1. Co7CuAg2 [Amm2, orthorhombic]: DFT-r2SCAN mean interatomic distance between copper and its 10 nearest neighbouring atoms 2.496 Å
2. (100)-oriented Y4ScAs5 surface [I4/m, tetragonal], film 9.0 angstroms in thickness: PET-OMat-S (machine-learned potential) surface formation energy 0.9 J m-2
3. GaAl3BAs5 [Imm2, orthorhombic]: DFT-PBEsol longitudinal sound velocity vl (polycrystalline) 5.735 km/s, shear sound speed (polycrystalline) 3.267 km/s, Debye temperature derived from elastic moduli 392.4 K
4. La4Zn3Ga [R-3m]: r2SCAN+SOC (remark: doubtful: it includes the strain energy of another functional's geometry) E_f -0.4 eV atom⁻¹